First-principles data

gaseous Cu(SiH3)(acac) (acac: acetylacetonate) was studied in ωB97X-D3(BJ), where its μ_tot equals 3.53 D.
An N atom (in C4H13AlN; bonded to 3 C and Al) of reacted AlH3(NEtMe2) (split into C4H13AlN (on Cu) and H (on Cu)) on Cu(111) (clean surface) (adsorbed at an areal density of 1.14/nm²) was studied in PBEsol ΔSCF on r²SCAN+rVV10 geometries (remark: not checked against measurements; other products may be lower; the hole is probably overscreened in this small cell), where its core-level N 1s binding-energy shift (relative to N bonded to 3 C and Al in gaseous AlH3(NEtMe2), after adding the adsorbate-free surface's work function) equals -0.31 eV.
gaseous InMe2(dmp) (name: (3-dimethylaminopropyl)dimethylindium (DADI)) was studied in B2GP-PLYP-D3(BJ)//ωB97X-D3(BJ) (remark: not checked against measurements; the ion is at best metastable; a dipole-bound anion wouldn't show in this basis), where its adiabatic EA (anion rearranges during geometry optimization) equals -0.49 eV.
Within PBEsol ΔSCF on r²SCAN+rVV10 geometries, an S atom (bonded to 3 O and C) of intact adsorbed MeSO3H on O(2×1)/Mo(110) with threefold-hollow adsorption at θ_O = 0.5 (adsorbed at an areal density of 0.89/nm²) (remark: its lab check passed, but had no case like this; at best metastable, as a reacted form is lower) is found to have a S 2p3/2 binding energy (referenced to the Fermi level, calibrated to one measured line) of 168.22 eV.